Calculations on the Os_Ru defect in intermetallic Zr₂RuZn (space group P4/mmm) (substitution level 1/8) with PET-OMat-S (machine-learned potential) yield a substitution energy E_sub of 0.1 eV. Calculations on the Ru_Sn defect (3-fold site) in tin oxide Sn₃O₄ (space group P2₁/c) (substitution level 1/12) with PET-OMat-S (machine-learned potential) (remark: doubtful: it includes the strain energy of another functional's geometry) yield a substitution energy E_sub of 4.3 eV. Calculations on the Co_Fe defect in intermetallic WFe₄Zn (space group F-43m) (substitution level 1/16) with r2SCAN meta-GGA yield a substitution energy E_sub of -0.1 eV. Calculations on the Ga_In defect in indium tin antimonide InSnSb₂ (space group R-3m) (substitution level 1/7) with HSE06 hybrid DFT (remark: doubtful: it includes the strain energy of another functional's geometry) yield a substitution energy E_sub of 0.2 eV. With GGA-PBEsol, we obtain for a vanadium atom occupying a molybdenum lattice site in Rb₂MoO₂S₂ (space group C2/c) (substitution level 1/4) a substitution energy E_sub of 0.2 eV. Calculations on the Sn_In defect (site 2 of 2) in indium aluminum arsenide In₇AlAs₈ (space group I-4m2) (substitution level 1/14) with r2SCAN meta-GGA (remark: doubtful) yield a substitution energy E_sub of 1.2 eV. With AM05, we obtain for the As_Si defect in titanium rhodium silicide Ti₂RhSi₂ (space group P4/mbm) (substitution level 1/12) (remark: doubtful: it includes the strain energy of another functional's geometry) a substitution energy E_sub of 0.5 eV. Calculations on the Sn_In defect in intermetallic Mg₉AgIn₂ (space group P4/mmm) (substitution level 1/8) with HSE06 hybrid DFT yield a substitution energy E_sub of -0.2 eV.